Calculated properties

[PBEsol] NbMo2CrO6 (niobium molybdenum chromium oxide) (space group No. 146), cell parameters taken from VMo2CrO6 (remark: doubtful: two programs disagree under PBEsol): largest spin moment on one atom = 0.444 μB
[HSE06] La2Cu (space group P-3m1): density of states within about 0.2 eV of the Fermi level = 0.693 states/eV per atom, shear modulus (Hill average) = 9.74 GPa, Young's modulus (Hill average) = 26.49 GPa, elastic constant C11 = 47.55 GPa, elastic constant C12 = 22.93 GPa, elastic constant C13 = 20.39 GPa
[MACE-MPA-0 (machine-learned potential)] Hf2V2N3 (hafnium vanadium nitride) (space group No. 139): bulk modulus = 207 GPa
[optB88-vdW] BaSnS2 (barium tin sulfide) (space group No. 6): hole mass (harmonic mean over directions) = 0.369 m_e